DFT results

Crystal & Symmetry & Case & Theory & Remark & Result & experiment \\
\hline
trigonal MoWCSi & P31m, No. 157 & - & PBE & doubtful: it includes the strain energy of another functional's geometry & ΔE$_{mix}$ vs. P$\bar{6}$m2 Mo$_2$CSi and P$\bar{6}$m2 W$_2$CSi -4.388 meV per atom & - \\
α-cristobalite SiO2 & P41212 & (001) surface, 5.3 Å film & HSE06@PBE & - & calculated band-gap energy 5.24 eV & bulk SiO2 (phase not stated): band gap = 9.0 eV (300 K) \\